Simulation summary

CH3NHCCH2 adsorbed on Co(0001) by rev-vdW-DF2 -> net Bader charge on the adsorbate -0.42 e, work function change on adsorption (one adsorbate per 0.85 nm²) -1.17 eV, highest harmonic wavenumber of the adsorbate 3365 cm-1
InGaZnO$_4$ (amorphous, low density, 5.24 g/cm³), O atom (bonded to 2 In and 1 Ga; 2.75 Å from the defect) at interstitial H (charge -1; as H on metal; nearest metals Zn at 1.6 Å, In at 2.0 Å, Ga at 2.9 Å, Ga at 3.1 Å and In at 3.3 Å) by DFT-r2SCAN (remark: not checked against measurements; a learned potential made the glass; usually not the lowest form at this charge; without the cell's charged background, about 0.2 eV higher per unit of positive charge; with the core hole its sign may differ) -> initial-state O 1s binding-energy shift (relative to its element's mean in the defect-free film) -0.55 eV, initial-state O 1s binding-energy shift (relative to the same atom without the defect) -0.15 eV
H⁻ production by DEA to gas-phase CH$_3$I with CH$_2$I as the neutral fragment by B2GP-PLYP-D3(BJ)//ωB97X-D3(BJ) (remark: not checked against measurements) -> thermochemical threshold energy at 0 K 3.70 eV
reaction Ni(EtCp)* + O* → Ni* + cyclo[C(CH2CH3)(O)CHCHCHCH]* on Ni(111) by harmonic transition-state theory on optB88-vdW//rev-vdW-DF2 (remark: the same calculation in rev-vdW-DF2 missed its lab check on barriers; close to its periodic image, so may depend on the cell's size; DFT didn't follow the whole path) -> log10 of the forward rate constant in s⁻¹ (200 °C, per site at unit coverages) -8.9, log10 of the forward rate constant in s⁻¹ (300 °C, per site at unit coverages) -5.2, log10 of the forward rate constant in s⁻¹ (400 °C, per site at unit coverages) -2.6, log10 of the backward rate constant in s⁻¹ (300 °C, per site at unit coverages) 7.3
the reaction IrCl(CO)3(g) + 3/2 SiH2Cl2(g) → IrSi(s) + 1/2 SiCl2(g) + 3 CO(g) + 3 HCl(g) by CCSD(T) with measured sublimation enthalpies and rev-vdW-DF2's formation energy of the solid -> reaction enthalpy at 298 K 2.02 eV
fifth intermediate in the aqueous cleavage of the Si-N bond of Si(NH2)2(OH)-N(SiH3)2 (a cluster model of silicon nitride) by HF, 3 further explicit waters, etchant at 1 mol/L, associative path; at this point: adduct by ωB97M-V/SMD//B3LYP-D4 -> Si-N Wiberg bond order (bond to the leaving group) 0.36, intrinsic atomic orbital charge on the central Si 1.79 e, intrinsic atomic orbital charge on the leaving N -1.08 e, Si-F Wiberg bond order (new bond) 0.47
gaseous AlH2(SMe)⁺, doublet, cation of: dihydrido(methanethiolato)aluminium by ωB97X-D3(BJ) -> Al-H distance (center to ligand) 1.553 Å, Al-S distance 2.382 Å, H-Al-H angle 143 degrees, smallest H-Al-S angle 108 degrees, largest H-Al-S angle 109 degrees
amorphous SiO$_2$ surface carrying 4.1 × 10¹⁴ OH/cm², band of the Si-O stretch of O bonded to Hf and Si (mixed with the motion of the slab's own bonds; Hf-O stretch of O bonded to Hf and Si; one mode per cell) at the reacting site after the step O-H* + HfCl4 → O-HfCl3* + HCl, 1.5 nm² supercell by DFT-PBEsol (remark: not checked against measurements; one small patch, and a learned potential made the glass; the product may have lower forms) -> infrared intensity (per cell, field normal to the surface) 290 km/mol
rock salt GaN with Zn on 12.5% of the cation sites and Si on 12.5% of the cation sites, stress-free, one quasi-random Ga36Zn6Si6N48 cell by r2SCAN+rVV10 -> effective coordination number of Ga 5.8, mean bond length of Ga 2.094 Å, effective coordination number of Si 5.7, mean bond length of Si 1.933 Å, effective coordination number of Zn 5.8, mean bond length of Zn 2.171 Å
non-crystalline HfO$_2$ with 6.7 surface OH groups per square nanometer, reaction O-[C4H12NSi]* + HfI4 → O-HfI3* + [C4H12NSi]I at a full inhibitor layer of bis(dimethylamino)dimethylsilane (bound by SiMe2(NMe2)2 + H* → SiC4H12N* + C2H7N; 1.7 per nm²), less one molecule per cell,, 1.19 nm² surface unit cell by optB88-vdW//r2SCAN+rVV10 (remark: not checked against measurements; one patch of a glass that a learned potential made) -> transition-state energy (relative to the separated reactants) 0.04 eV, activation barrier (from the adsorbed state) 1.43 eV, reaction energy (from the separated reactants to the adsorbed products) -0.85 eV, reaction energy (from the separated reactants to the separated products) 0.22 eV
added hydrogen atom in amorphous Cu$_{50}$Zr$_{50}$, most stable position in a single cell, zirconium neighbors at 2.02, 2.05, 2.07 and 2.08 Å by DFT-r2SCAN (remark: a learned potential made the glass) -> Bader charge of H -0.87 e, rough partial volume of H 2.2 Å³, largest displacement of a host atom (one of Zr) 0.07 Å
gaseous WO2H⁻, singlet, anion of: hydridodioxotungsten by ωB97X-D3(BJ) (remark: a ground state's spin is unsure) -> Hirshfeld charge on the W atom 0.17 e, Hirshfeld charge on each O atom -0.49 e, Hirshfeld charge on the H atom -0.19 e